Computed values

Rb2Hg(CO3)2 (space group C2/m) by r2SCAN meta-GGA → nearest neighbours (C–O) 1.26 Å, nearest neighbours (Hg–O) 2.27 Å, nearest neighbours (Rb–O) 2.84 Å
CuCoSe6 (space group P-1) by r2SCAN meta-GGA → permittivity at 633 nm (ε1) 9.1, permittivity at 633 nm (ε2) 13